Q: What does DFT-HSE06 give for In2Ga2P3Sb (Amm2)?
A: The aggregate shear-wave velocity V_S is 2.813 km/s and the Debye temperature from elastic constants is 318.3 K.